DFT results

| Compound | System | Theory | Remark | Harmonic vibrational frequency (intensity-weighted average) [cm-1] |
|---|---|---|---|---|
| α-cristobalite SiO2(101) with 4.9 single silanols per nm² | band of the bend of CH bonded to two C and Hf (mixed with the C-C stretch of CH bonded to two C and Hf; the 2nd highest in wavenumber of 5 such; 2 modes per cell) at the reacting site before the step O-Hf(C5H5)(OH)2* + H2O → O-Hf(OH)3* + CpH (earlier: HfCp(NMe2)3 binds at O-H and loses NMe2 as HNMe2, then H2O replaces the grafted group's NMe2 with OH, releasing HNMe2 (twice)), 1.6 nm² cell | r2SCAN+rVV10 | such values missed their lab check in r2SCAN+rVV10 | 1083 |